DFT results

Calculations on LiAlMo2O8 [P-1] with r2SCAN+rVV10 yield a net magnetization of 0.00 μB/atom. With r2SCAN, we obtain for Fe2Ni5Al [I4/mmm] a net magnetization of 0.99 μB/atom. With r2SCAN+rVV10, we obtain for Tm2InTe [Cmcm] (remark: 4f moments left out) a net magnetization of 0.00 μB/atom. With r2SCAN+U, we obtain for CoIn11Mo12O48 [Cm] a net magnetization of 0.11 μB/atom. Calculations on SiNCl [Pca2_1] with r2SCAN yield a net magnetization of 0.00 μB/atom. Calculations on SrMg2In2 [I4/mmm] with r2SCAN yield a net magnetization of 0.00 μB/atom. With r2SCANh, we obtain for Al8As7N [F-43m] a net magnetization of 0.00 μB/atom. Calculations on SrV3O7 [Pmmn] with r2SCAN+U yield a net magnetization of 0.00 μB/atom. Calculations on LiCa3OsO6 [R-3c] with r2SCAN yield a net magnetization of 0.00 μB/atom. With r2SCAN+D4, we obtain for HfSe5 [Cmcm] a net magnetization of 0.00 μB/atom. With HSE06, we obtain for Sn2OI2 [C2/m] a net magnetization of 0.00 μB/atom. With r2SCAN, we obtain for Ca5Si2N6 [C2/m] a net magnetization of 0.00 μB/atom. With r2SCAN+rVV10, we obtain for BaSnF4 [P4/nmm] a net magnetization of 0.00 μB/atom. Calculations on Zr3WN6 [Iba2] with r2SCANh yield a net magnetization of 0.00 μB/atom. Calculations on ordered NiGe0.5Si0.5 [P2_1/m] with r2SCAN+rVV10 yield a net magnetization of 0.00 μB/atom. With r2SCAN, we obtain for Pr2CuGa7 [P4mm] (remark: 4f moments left out) a net magnetization of 0.00 μB/atom. Calculations on Y4NiMn3O12 [P-1] with r2SCAN+U yield a net magnetization of 0.65 μB/atom. Calculations on Sr11LaFe6Mo6O36 [P1] with r2SCAN+U yield a net magnetization of 0.38 μB/atom. Calculations on BaHf(BO3)2 [R-3] with r2SCAN yield a net magnetization of 0.00 μB/atom. With r2SCAN, we obtain for CaLu2Te4 [P2/m] a net magnetization of 0.00 μB/atom. With r2SCAN, we obtain for Rh5Ga2Ge [Pbam] a net magnetization of 0.00 μB/atom. Calculations on Pt2Cu [C2/m] with r2SCAN yield a net magnetization of 0.00 μB/atom. Calculations on MnAl3 [I4/mmm] with r2SCAN yield a net magnetization of 0.00 μB/atom. Calculations on BaZn2V2O8 [P-3] with r2SCAN+U yield a net magnetization of 0.00 μB/atom. With r2SCAN, we obtain for CsGaH3 [C2/m] a net magnetization of 0.00 μB/atom. With r2SCAN+rVV10, we obtain for CaLa2Te3 [P-3m1] a net magnetization of 0.00 μB/atom. Calculations on MgSnF4 [C2] with rev-vdW-DF2 yield a net magnetization of 0.00 μB/atom. With r2SCAN, we obtain for ScRh3Sb [I4mm] a net magnetization of 0.00 μB/atom. With r2SCAN+rVV10, we obtain for TlBa8Ag7Te8F8 [I-4m2] a net magnetization of 0.00 μB/atom. With r2SCAN, we obtain for YTeF [Cmcm] a net magnetization of 0.00 μB/atom. With r2SCAN, we obtain for ZrTiCo4 [F-43m] a net magnetization of 0.68 μB/atom. With r2SCAN, we obtain for Fe3Ni12Ge [P4/mmm] (remark: the magnetic order is undecided) a net magnetization of 1.06 μB/atom.